{"compound": "Sr2ZnO3", "space_group": "P-3m1", "method": "r2SCAN meta-GGA", "ΔH_f [eV atom⁻¹]": -2.3}
{"compound": "Ba2CdPBi", "space_group": "Cmc21", "method": "DFT-LDA", "theoretical electronic band gap [eV]": 0.3}
{"compound": "NbMoTi4Si2C8", "space_group": "Pm", "method": "PET-OMat-S (machine-learned potential)", "ΔH_f [eV atom⁻¹]": 0.0}
{"compound": "BaIr2B2", "space_group": "I4/mmm", "method": "r2SCAN meta-GGA", "ΔH_f [eV atom⁻¹]": -0.6}
{"compound": "Ba2LaTaO6", "space_group": "R-3", "system": "[1-100] axis strained uniaxially by -0.75%", "method": "HSE06 hybrid DFT", "theoretical minimum direct band gap [eV]": 5.207, "E_strain [meV/atom]": -0.582, "longitudinal stress in uniaxial tension (+) or compression (−) [GPa]": 0.165}
{"compound": "C6H14N2Te10", "space_group": "P-1", "system": "-2.4% uniaxial strain along [100]", "method": "rVV10", "volume [Å³ per atom]": 18}
{"compound": "Zr2MoSi2", "space_group": "P4/mbm", "method": "SG4", "volume [Å³ per atom]": 17}
{"compound": "SrCaTeO5", "space_group": "P1", "method": "HSE06 hybrid DFT", "theoretical electronic band gap [eV]": 3.8}
{"compound": "CrPSiO", "space_group": "Pmc2_1", "system": "parallel spin alignment", "method": "DFT (PBEsol)", "unit-cell parameter a [Å]": 3.481, "b-axis length [Å]": 7.567, "lattice constant c [Å]": 4.679, "mass density [g/cc]": 3.424, "average distance from each atom to its closest neighbor [Å]": 1.977}
{"compound": "Hg3Ag", "space_group": "Pmm2", "method": "HSE06 hybrid DFT", "volume [Å³ per atom]": 22}
{"compound": "TiPtSe4", "space_group": "P-3m1", "system": "lattice parameters set to TiPtS4 values", "method": "optB88-vdW", "average DOS within approximately ±0.4 eV of the Fermi level [states/eV per atom]": 0.306}
{"compound": "Hf3Ti2In3", "space_group": "Immm", "method": "HSE06 hybrid DFT", "average DOS within approximately ±0.2 eV of the Fermi level [states/eV per atom]": 0.530, "G_VRH [GPa]": 54.13, "Hill Young's modulus E_H [GPa]": 139.7, "Poisson's ratio ν_H in the Hill approximation": 0.290, "polycrystalline longitudinal elastic wave velocity v_l [km/s]": 4.301, "isotropic aggregate V_S [km/s]": 2.339}